Calculated properties

| formula | space group | system | measured | method | result |
|---|---|---|---|---|---|
| orthorhombic Al20Ga3Nb5Ti2 | #65 | - | - | DFT-r2SCAN | bulk modulus 128 GPa |
| (010)-oriented orthorhombic ScClF2 surface | #63 | - | - | DD-RSH-CAM, as a correction to r2SCAN+rVV10 | ionisation energy by DD-RSH-CAM 10.61 eV; electron affinity by DD-RSH-CAM 2.54 eV |
| (21-30)-oriented hexagonal Al7Zn5Os4Dy3 surface | #194 | - | - | DFT-r2SCAN | surface energy 1.52 J/m² |
| (0001)-oriented rhombohedral Ni3Th surface | #166 | non-spin-polarized | - | r2SCAN+rVV10 | work function 3.31 eV |
| (001)-oriented orthorhombic MgB2C2 surface | #64 | - | - | DFT-PBEsol | work function 3.75 eV |
| Nb7SeS2 | C2/m | - | - | DFT-r2SCAN | density 7.19 g/cm³; energy above competing phases 107 meV/atom; cohesive energy 5.92 eV/atom; states at Fermi level 0.64 per eV per atom |
| cubic PtScP | #216 | - | - | DFT-r2SCAN | density 8.31 g/cm³; energy above competing phases 118 meV/atom; cohesive energy 5.60 eV/atom |
| zinc-blende gallium(III) nitride | #216 | - | electronic permittivity = 5.35 (zinc blende, single crystal, 300 K) | DFT-r2SCAN | electronic permittivity by r2SCAN 5.50 |